Computed values

rigid-ion Morse (force field) run on MgZnO2 (R3m), +1.5% biaxial strain in the (0001) plane, other dimensions held finished: energy relative to the unstrained structure = 5.025 meV atom⁻¹, average in-plane stress (σ_xx + σ_yy)/2 (tensile > 0) = 4.368 GPa
SevenNet-l3i5 (machine-learned potential) run on Mo2S3Se, sheet, +1% biaxial strain in its plane finished: energy relative to the unstrained structure = 2.644 meV atom⁻¹, mean in-plane stress (σ_xx + σ_yy)/2 (negative in compression) = 1.398 N/m
GFN1-xTB (tight binding) run on Ge4 Pb1 Si2 Sn1 (I4̄), (001) biaxial strain, ε = +2% finished: energy relative to the unstrained structure = 5.559 meV atom⁻¹, average in-plane stress (σ_xx + σ_yy)/2 (tensile > 0) = 1.668 GPa
DFT (PBEsol) run on S4 Se4 Sn3 Ti1 (Cm), uniaxially strained by +3% along [100], zero transverse strain finished: energy relative to the unstrained structure = 4.147 meV atom⁻¹, stress along the uniaxial loading direction (positive for tension) = 1.914 GPa